Crystal; Theory; Mass per unit volume [g/cm3]; Signed distance to the hull of all other phases (positive above) [meV per atom]; Cohesive energy per atom [eV per atom]; D(EF) [per eV per atom]
V2ZnC MAX phase; r²SCAN; 6.31; 6; 5.04; 0.42